First-principles data

r2SCAN gives a Ga atom (bonded to 4 O; 3.35 Å from the defect) at interstitial H (charge +1; as a hydroxyl; nearest metals Ga at 2.3 Å, Zn at 2.4 Å, Zn at 2.4 Å, Ga at 2.7 Å and Zn at 2.7 Å) in amorphous In-Ga-Zn oxide (In:Ga:Zn = 1:3:2) (remark: not checked against measurements; a learned potential made the glass; without the cell's charged background, about 0.2 eV higher per unit of positive charge; with the core hole its sign may differ) an initial-state gallium 1s core-electron binding energy minus its mean value in the film without defects of -0.17 eV and a change in the atom's initial-state Ga 1s binding energy on introducing the defect of -0.09 eV.
r2SCAN gives a Ga atom (bonded to 4 O; 2.26 Å from the defect) at interstitial H (charge -1; as H on metal; nearest metals Ga at 1.6 Å, Ga at 2.3 Å, Ga at 2.5 Å, Ga at 2.7 Å and Ga at 3.0 Å) in amorphous In-Ga-Zn oxide (In:Ga:Zn = 2:3:1) (remark: not checked against measurements; a learned potential made the glass; usually not the lowest form at this charge; without the cell's charged background, about 0.2 eV higher per unit of positive charge; with the core hole its sign may differ) an initial-state gallium 1s core-electron binding energy minus its mean value in the film without defects of -0.27 eV and a change in the atom's initial-state Ga 1s binding energy on introducing the defect of -0.10 eV.
r2SCAN gives a Ga atom (bonded to 4 O; 3.98 Å from the defect) at an O vacancy holding one H (charge +1; as H on metal; the missing O was bonded to 4 In; nearest metals In at 2.0 Å, In at 2.2 Å, In at 2.4 Å, In at 2.6 Å and In at 3.3 Å) in amorphous In-Ga-O with In:Ga = 3:1 (remark: not checked against measurements; a learned potential made the glass; without the cell's charged background, about 0.2 eV higher per unit of positive charge; with the core hole its sign may differ) an initial-state gallium 1s core-electron binding energy minus its mean value in the film without defects of 0.10 eV and a change in the atom's initial-state Ga 1s binding energy on introducing the defect of 0.14 eV.
r2SCAN predicts that a Ga atom (bonded to 5 O; 2.95 Å from the defect) at interstitial H (charge -1; as H on metal; nearest metals In at 1.8 Å, Ga at 2.2 Å, Zn at 2.6 Å, Zn at 2.7 Å and Ga at 2.9 Å) in amorphous In-Ga-Zn oxide (In:Ga:Zn = 5:1:6) (remark: not checked against measurements; a learned potential made the glass; usually not the lowest form at this charge; without the cell's charged background, about 0.2 eV higher per unit of positive charge; with the core hole its sign may differ) has an initial-state gallium 1s core-electron binding energy minus its mean value in the film without defects of -0.38 eV and a change in the atom's initial-state Ga 1s binding energy on introducing the defect of -0.05 eV.
r2SCAN predicts that a Ga atom (bonded to 4 O; 3.25 Å from the defect) at interstitial H (charge -1; as H on metal; nearest metals In at 1.8 Å, Ga at 2.9 Å, Ga at 3.0 Å, Ga at 3.2 Å and Ga at 3.3 Å) in amorphous In-Ga-O with In:Ga = 1:1 (remark: not checked against measurements; a learned potential made the glass; usually not the lowest form at this charge; without the cell's charged background, about 0.2 eV higher per unit of positive charge; with the core hole its sign may differ) has an initial-state gallium 1s core-electron binding energy minus its mean value in the film without defects of 0.39 eV and a change in the atom's initial-state Ga 1s binding energy on introducing the defect of 0.03 eV.
r2SCAN gives a Ga atom (bonded to 4 O; 3.00 Å from the defect) at an O vacancy with one H 3.2 Å away (charge -1; as H on metal; the missing O was bonded to 3 Ga; the metals nearest to the vacant site are Ga at 1.6 Å, In at 1.8 Å, Ga at 2.1 Å, Ga at 3.1 Å and Ga at 3.4 Å) in amorphous In-Ga oxide (In:Ga = 1:5) (remark: not checked against measurements; a learned potential made the glass; metals trap two of the electrons, and in HSE06 such forms are almost never as stable as charge +1; without the cell's charged background, about 0.2 eV higher per unit of positive charge; with the core hole its sign may differ) an initial-state gallium 1s core-electron binding energy minus its mean value in the film without defects of -0.34 eV and a change in the atom's initial-state Ga 1s binding energy on introducing the defect of -0.47 eV.
r2SCAN predicts that a Ga atom (bonded to 4 O; 2.77 Å from the defect) at interstitial H (charge +1; as a hydroxyl; nearest metals Ga at 2.5 Å, Ga at 2.6 Å, Ga at 2.8 Å, Ga at 2.9 Å and In at 3.1 Å) in amorphous In-Ga-O with In:Ga = 1:2 (remark: not checked against measurements; a learned potential made the glass; includes a lasting rearrangement of the glass; without the cell's charged background, about 0.2 eV higher per unit of positive charge; with the core hole its sign may differ) has an initial-state gallium 1s core-electron binding energy minus its mean value in the film without defects of 0.28 eV and a change in the atom's initial-state Ga 1s binding energy on introducing the defect of 0.19 eV.
r2SCAN predicts that a Ga atom (bonded to 5 O; 3.40 Å from the defect) at an O vacancy (charge 0; the missing O was bonded to 1 Ga and 2 Zn; nearest metals Ga at 1.5 Å, Zn at 1.8 Å, Zn at 2.1 Å, Ga at 2.8 Å and Ga at 3.3 Å) in amorphous Ga-Zn-O with Ga:Zn = 1:1 (remark: not checked against measurements; a learned potential made the glass; with the core hole its sign may differ) has an initial-state gallium 1s core-electron binding energy minus its mean value in the film without defects of -0.11 eV and a change in the atom's initial-state Ga 1s binding energy on introducing the defect of 0.03 eV.
r2SCAN predicts that a Ga atom (bonded to 5 O; 3.81 Å from the defect) at an O vacancy holding one H (charge +1; as H on metal; the missing O was bonded to 4 In; nearest metals In at 2.0 Å, In at 2.2 Å, In at 2.3 Å, In at 2.6 Å and In at 3.6 Å) in amorphous In-Ga-O with In:Ga = 2:1 (remark: not checked against measurements; a learned potential made the glass; without the cell's charged background, about 0.2 eV higher per unit of positive charge; with the core hole its sign may differ) has an initial-state gallium 1s core-electron binding energy minus its mean value in the film without defects of -0.13 eV and a change in the atom's initial-state Ga 1s binding energy on introducing the defect of 0.08 eV.
r2SCAN gives a Ga atom (bonded to 5 O; 2.77 Å from the defect) at interstitial H (charge +1; as a hydroxyl; nearest metals Ga at 2.4 Å, Ga at 2.4 Å, Ga at 2.8 Å, Zn at 3.0 Å and Ga at 3.1 Å) in amorphous mixed oxide of indium, gallium and zinc in the atomic proportions 1:4:1 (remark: not checked against measurements; a learned potential made the glass; without the cell's charged background, about 0.2 eV higher per unit of positive charge; with the core hole its sign may differ) an initial-state gallium 1s core-electron binding energy minus its mean value in the film without defects of -0.05 eV and a change in the atom's initial-state Ga 1s binding energy on introducing the defect of 0.11 eV.
r2SCAN predicts that a Ga atom (bonded to 6 O; 3.92 Å from the defect) at interstitial H (charge -1; as a hydroxyl; nearest metals Ga at 2.4 Å, Ga at 2.5 Å, Ga at 2.6 Å, Ga at 2.6 Å and Ga at 2.9 Å) in amorphous form of Ga$_2$O$_3$ (remark: not checked against measurements; a learned potential made the glass; metals trap two of the electrons; includes a lasting rearrangement of the glass; without the cell's charged background, about 0.2 eV higher per unit of positive charge; with the core hole its sign may differ) has an initial-state gallium 1s core-electron binding energy minus its mean value in the film without defects of -0.14 eV and a change in the atom's initial-state Ga 1s binding energy on introducing the defect of -0.24 eV.
r2SCAN predicts that a Ga atom (bonded to 4 O; 3.48 Å from the defect) at an O vacancy holding two H (charge 0; as two H on metals; the missing O was bonded to 2 In, 1 Ga and 1 Zn; nearest metals In at 2.0 Å, Ga at 2.3 Å, Zn at 2.6 Å, In at 2.6 Å and Zn at 3.5 Å) in low-density non-crystalline InGaZnO$_4$ (mass density 4.75 g/cm³) (remark: not checked against measurements; a learned potential made the glass; includes a lasting rearrangement of the glass; with the core hole its sign may differ) has an initial-state gallium 1s core-electron binding energy minus its mean value in the film without defects of 0.35 eV and a change in the atom's initial-state Ga 1s binding energy on introducing the defect of -0.06 eV.